Simulation summary

## the gas-phase abstraction Rh(Me-amd)(CO)2 + CH3 → Rh(CH3NC(CH2)NCH3)(CO)2 + CH4, Me-amd: N,N'-dimethylacetamidinate
r2SCAN-D4//ωB97X-D3(BJ) results
remark: the same calculation in ωB97M-V missed its lab check on transition metals' reaction enthalpies
enthalpy of reaction at 298 K: -42.2 kJ/mol

## β-Si$_3$N$_4$(0001) surface with 6.0 NH$_2$ groups and 6.0 NH groups per nm², etch step (*N)2(*NH)Si(OH) + HCl(g) → (*N)2(*NH)SiCl + H2O(g) (HCl replacing OH), 1.50 nm² slab model
transition-state theory on rev-vdW-DF2//r2SCAN+rVV10 results
remark: r2SCAN+rVV10 missed its lab check on barriers; a higher saddle may lie on the way
base-10 logarithm of the reaction rate in s⁻¹ per unoccupied site, starting from the gaseous reactant at 1 Torr and 250 °C: -11.3
base-10 logarithm of the reaction rate in s⁻¹ per unoccupied site, starting from the gaseous reactant at 1 Torr and 600 °C: -5.6

## zirconium(IV) carbide (Fm-3m), C-site Sb
r²SCAN results
remark: not checked against measurements
dissolution energy of Sb with bulk Sb and diamond as reference states: 5.17 eV

## the reaction Ir(EtCp)(CO)2* → Ir(EtCp)(CO)* + CO* on Ir(111) precovered with 7.4 O per nm², 1.61 nm² cell
RPBE//rev-vdW-DF2 results
remark: the saddle has no imaginary mode on a rigid slab; it binds differently on the clean surface
transition-state destabilization relative to the clean surface, both energies referenced to the gas (positive = less stable): 2.37 eV

## amorphous In2O3, O atom (bonded to 3 In at 2.06 to 2.16 Å), defect-free, quenched sample 5
r2SCAN with semicore states results
remark: such values missed their lab check; a learned potential made the glass
oxygen-17 quadrupolar coupling C_Q: 4.71 MHz

## wurtzite beryllium monoxide, Ag interstitial
r2SCAN with HSE06 band edges results
remark: a lower state may be missing; less sure for a partly filled d or f shell; the carriers may be the host's own; an unsure finite-size correction; the host's gap may be too narrow
(2+/+) CTL above the VBM: 1.86 eV
(2+/+) CTL below the CBM: 7.70 eV

## gas-phase dissociative electron attachment e⁻ + NbF4(OiPr) → NbF4 + OiPr⁻
B2GP-PLYP-D3(BJ)//ωB97X-D3(BJ) results
remark: not checked against measurements
thermochemical threshold E$_{th}$(0 K): 2.44 eV

## perovskite SrTiO3 with 1 Ca for Sr and 1 Hf for Ti in 8 formula units, one quasi-random cell, stress-free
HSE06 on r2SCAN+rVV10 geometries results
remark: not checked against measurements; the perovskite cell's tilts and polarity may come from its cation order
formation energy relative to 0.875 perovskite SrTiO$_3$ + 0.125 perovskite CaHfO$_3$: 66.0 meV per formula unit

## Ge dangling bond with mixed back-bonding (two Si, one Ge) near SiO$_2$-covered relaxed Si$_{0.5}$Ge$_{0.5}$(001), 0.5 Å into the Si0.5Ge0.5 from interface 2, total charge +1, reaction: Ge-H + H in a bond of the channel → bare Ge + H2
r²SCAN results
remark: one path at one site in one model; the same calculation in HSE06 missed its lab check
energy of the transition state measured from the separated neutral dangling bond, H$_2$ gas molecule and hole at the top of the Si$_{0.5}$Ge$_{0.5}$ valence band: 1.33 eV
ΔE of the final state (reference: dangling bond alone at q = 0, free H$_2$, one hole at the Si$_{0.5}$Ge$_{0.5}$ VBM): 0.46 eV

## acid-promoted hydrolysis of the Sn–N linkage in SnF$_3$-NHSn(OH)$_3$, a molecular model of surface-oxidised tin nitride, by H$_3$O⁺ in the aqueous phase, 3 extra explicit H2O, [etchant] = 1 M, hydrolysis pathway
PBE0-D3(BJ)/SMD//B3LYP-D4 results
remark: this method missed its lab check; the change with temperature is unreliable; the metal has fewer neighbors than in many solids, so may react far more easily than its film; the metal may hold too few waters; ωB97M-V's barriers on metals are below measured ones; forms with a further bridge, which can be much lower, were left out
log10 of the reaction rate per bond in 1/s from the Eyring equation at 80 °C with 1 M etchant: -0.3
log10 of the reaction rate per bond in 1/s from the Eyring equation at 160 °C with 1 M etchant: 2.2

## O vacancy near the nitrided SiO$_2$/4H-SiC interface (polar faces), 0.6 Å into the amorphous SiO2 from interface 2, the C face, (000-1), of 4H-SiC against nitrided SiO2, total charge 0, reaction: Si-C + H2 → Si-H + H-C
HISS results
remark: one path at one site in one model; not checked against measurements
E$_{TS}$ − E(site⁰) − E(H$_2$, gas): 2.47 eV
final-state energy relative to the isolated neutral site and gas-phase H$_2$: -0.32 eV

## Ti$_2$CN (I4$_1$/amd), vacancy-mediated Sc diffusion, ordered alloy, substitutional on the Ti site, paired with a Ti vacancy
RPBE on r2SCAN geometries results
remark: not checked against measurements
vacancy–solute binding energy, positive for attraction: 0.00 eV

## a-InGaO (In:Ga = 3:1), O atom (bonded to 2 In and 1 Ga; to 3 In and 1 Ga without the defect; 2.85 Å from the defect) at an O vacancy holding one H (charge +1; as H on metal; the missing O was bonded to 3 In and 1 Ga; nearest metals Ga at 1.8 Å, In at 2.2 Å, In at 2.3 Å, In at 2.8 Å and Ga at 3.4 Å)
r²SCAN results
remark: not checked against measurements; a learned potential made the glass; without the cell's charged background, about 0.2 eV higher per unit of positive charge; with the core hole its sign may differ
initial-state contribution to the O 1s binding energy shift from the average over O atoms in the defect-free film: -0.13 eV
O 1s BE shift (initial state only, same atom, defective minus pristine): 0.12 eV

## titanium monosilicide (Pnma), Nb interstitial
PBEsol on r2SCAN geometries results
remark: not checked against measurements; it pushes an atom of Ti off its site
solution energy of Nb relative to bulk Nb: 5.13 eV

## precursor complex for gas-phase formation of MoO(HCOO)(OH)Cl$_2$ by addition of MoO$_2$Cl$_2$ and HCOOH, in the singlet electronic state
ωB97X-D3(BJ) results
H–O distance (bond broken in the reaction): 0.99 angstrom
MBO of the H–O bond that breaks in the reaction: 0.92
Mo–O distance (bond formed in the reaction): 2.47 angstrom
Mayer bond order for the molybdenum–oxygen bond established in the course of the reaction: 0.22
H–O distance (bond formed in the reaction): 1.80 angstrom
Mayer bond order for the hydrogen–oxygen bond established in the course of the reaction: 0.06

## the reaction MoO2(acac)2* → MoO2(acac)* + acac* on Mo(321) precovered with 5.4 CO per nm², 1.67 nm² cell, acac: acetylacetonate
rev-vdW-DF2 results
remark: the surface itself rearranges; the layer rearranges into a higher form than its reference, and a lower one may exist; DFT didn't follow the whole path
r(Mo···O) of the scissile bond in the transition structure: 2.07 angstrom
abs(ν$_{imag}$) at the TS, rigid slab: 40 cm⁻¹
net Bader charge on the adsorbate in the activated complex: -2.09 e
zero-point vibrational energy correction to the forward reaction barrier: 0.05 eV

## cobalt metal (P6$_3$/mmc), step running along the [0001] direction on the (10-10) facet, vicinal surface: (6-1-50), unreconstructed, step height: one layer, terrace width: 13.5 Å, terrace termination: short d$_{12}$, edge termination: lowest PBEsol energy, min. CN: 7 (Co)
LDA on rescaled PBEsol geometries results
remark: the same calculation in r2SCAN+rVV10 missed its lab check
step formation energy E$_{step}$ per unit cell along the step: 701 meV
step energy per unit length: 178.8 meV/Å

## reaction TiI4* + SiI3* → TiI3* + SiI4* on Si-terminated C49-TiSi2(021) (axes a < c < b)
r2SCAN+rVV10//rev-vdW-DF2 results
remark: this method puts whole depositions too far uphill; the surface itself rearranges; an adsorbate has partly split
energy change of the surface reaction, each species adsorbed on its own: 1.36 eV

## SiC (polytype 4H, P63mc) with 7.6×10²⁰ cm⁻³ of Tl impurities at 1.56% occupancy of the Si sublattice, neutral dopants periodically arranged on hexagonal sites (4 C neighbors, symmetry 3m), undoped lattice constants from r2SCAN, SOC omitted
r²SCAN results
remark: not checked against measurements; another form is close in energy, and other methods may prefer it; its carriers are neither clearly free nor bound
doping-induced shift of the lowest level of the split conduction band edge (minority spin): 0.011 eV
spectral weight, lowest split CBM level (minority spin): 28 %
change in energy with doping of the next-to-lowest level split from the bottom of the conduction band, for minority spin: 0.064 eV
minority-spin spectral weight of the second-lowest level of the split conduction band edge: 58 %

## a-GaZnO (Ga:Zn = 5:1), O atom (bonded to 3 Ga; 2.82 Å from the defect) at an O vacancy with one H 2.4 Å away (charge -1; as H on metal; the missing O was bonded to 3 Ga; the metals nearest to the vacant site are Ga at 1.5 Å, Ga at 1.7 Å, Ga at 2.1 Å, Ga at 3.1 Å and Zn at 3.4 Å)
r²SCAN results
remark: such values missed their lab check; a learned potential made the glass; metals trap two of the electrons
oxygen-17 quadrupolar coupling C_Q: 5.22 MHz
asymmetry parameter η of the electric field gradient tensor: 0.63

## Si-O bond breaking by HF$_2$⁻(aq) in a cluster model of hydrogen silsesquioxane (SiH(OSiH$_3$)$_2$-OSiH$_3$), extra explicit waters: 3, etchant: 1 M, mechanism: associative
LC-ωPBE-D3(BJ)/SMD//B3LYP-D4 results
remark: this method missed its lab check
activation free energy at 25 °C (largest rise from the reactants or any earlier minimum): 55.4 kJ/mol
log10 of the reaction rate per bond in 1/s from the Eyring equation at 25 °C with 1 M etchant: 3.1

## a-GaZnO (Ga:Zn = 1:5), O atom (bonded to 1 Ga and 3 Zn; 3.17 Å from the defect) at an O vacancy holding one H (charge +1; as H on metal; the missing O was bonded to 1 Ga and 3 Zn; nearest metals Ga at 1.7 Å, Zn at 2.0 Å, Zn at 2.3 Å, Zn at 2.4 Å and Zn at 3.4 Å)
r²SCAN results
remark: not checked against measurements; a learned potential made the glass; without the cell's charged background, about 0.2 eV higher per unit of positive charge; with the core hole its sign may differ
initial-state contribution to the O 1s binding energy shift from the average over O atoms in the defect-free film: 0.20 eV
O 1s BE shift (initial state only, same atom, defective minus pristine): 0.07 eV

## amorphous Ga-Zn oxide (Ga:Zn = 1:1), O atom (bonded to 1 Ga and 3 Zn; 3.71 Å from the defect) at an O vacancy holding two H (charge 0; as two H on metals; the missing O was bonded to 2 Ga and 1 Zn; nearest metals Ga at 1.7 Å, Ga at 2.0 Å, Zn at 2.4 Å, Zn at 3.0 Å and Zn at 3.3 Å)
r²SCAN results
remark: not checked against measurements; a learned potential made the glass; with the core hole its sign may differ
initial-state contribution to the O 1s binding energy shift from the average over O atoms in the defect-free film: -0.11 eV
O 1s BE shift (initial state only, same atom, defective minus pristine): -0.04 eV

## Ge dangling bond with mixed back-bonding (two Si, one Ge) near SiO$_2$-covered relaxed Si$_{0.75}$Ge$_{0.25}$(001), 1.4 Å into the Si0.75Ge0.25 from interface 1, total charge 0, reaction: Ge• + HF → Ge-F + H
r²SCAN results
remark: one path at one site in one model; the released atom ends up bonded, not free; not checked against measurements
E$_{IS}$ − E(DB⁰) − E(HF, gas): -0.16 eV
ΔE$_{TS}$ vs. DB⁰ + HF(g): 1.49 eV
energy of the reaction-path end point relative to the neutral dangling bond and HF at infinite separation: 0.38 eV